Computed values

| Compound | Space group | Case | Theory | Remark | Cell volume per atom [Å³/atom] |
|---|---|---|---|---|---|
| LiSmPd$_2$P$_2$ | P$\bar{3}$m1, trigonal | +2.4% uniaxial strain along [1-100] | CHGNet 0.3.0 (machine-learned potential) | - | 16.8 |
| Pb$_3$Mn$_5$S$_8$ | P3m1, trigonal | - | PBEsol | not the ground state | 24.8 |
| Nb$_7$Ge | I4/mmm, tetragonal | - | MACE-MPA-0 (machine-learned potential) | - | 17.7 |
| La3RhIn3Sn2 | P-62m | - | PBEsol | - | 25.8 |
| SrCu2O3 | Pmmn | at 20 GPa | PBEsol | - | 11.1 |
| ZnHfF6 | P-31c | - | r2SCAN | - | 13.4 |
| Y$_3$Sc$_3$Al$_2$N$_8$ | R3m, rhombohedral | -0.75% uniaxial strain along [1-100] | HISS | - | 11.6 |
| MgHfYAg | P4mm, tetragonal | - | r2SCAN | - | 23.0 |
| SiH$_4$ | I$\bar{4}$3m, cubic | -1.6% biaxial strain in the (111) plane | HSE06+D3 | doubtful: two programs disagree under rVV10 | 13.7 |
| Pb$_6$Mg$_4$Se$_4$TeS$_5$ | Pm, monoclinic | - | r2SCAN | - | 25.1 |
| Ti5S4Se6 | Cm | Cm order with 47% unlike pairs | r²SCAN+D3(BJ) | - | 20.7 |
| RhCu$_2$Al$_4$ | Cmmm, orthorhombic | - | PBEsol | - | 14.2 |